{"compound": "Na3P(10-10) (P63/mmc) with a CaMg2As2(0001) (P-3m1) overlayer, lattice match 2", "method": "r2SCAN+rVV10", "W_sep [J/m²]": 0.589, "shortest film–substrate distance [Å]": 2.43, "interface dipole Δ [eV]": 0.934}
{"compound": "Ru(10-11) (P63/mmc) with a MoP(10-11) (P-6m2) overlayer, lattice match 3", "method": "r2SCAN+rVV10", "W_sep [J/m²]": 4.90, "shortest film–substrate distance [Å]": 2.36, "V_CPD [eV]": -0.799}